First-principles data

Crystal & Symmetry & System & Functional & Remark & Result \\
\hline
Co₃NiSi₈ & Cmmm & neutral Si-on-Co antisite defect (site 2 of 2), 24 atoms per supercell & PBE & - & mean radial displacement of the defect's first coordination shell (positive outward) 0.126 angstrom; largest displacement of a host atom 0.128 angstrom \\
(112̄0)-oriented CoCu surface & P6̄m2 & d_slab = 3.7 Å & PBEsol & - & N(E) within ~0.2 eV of E_F 1.188 states/eV per atom; spin polarization ratio near the Fermi energy -64.69 %; max. atomic spin moment m_s 1.974 Bohr magnetons \\
dichromium pentoxide & Pmmn & 2D form, 2-layer slab & revPBE & doubtful & computed E_g (direct) 0.473 eV \\
iridium ditelluride & C2/m & Al-on-Ir substitution, doped with 25% aluminum and biaxially strained by +0.75% in the (112̄0) plane & PBE+D3(BJ) & - & N(E) within ~0.4 eV of E_F 0.514 states/eV per atom \\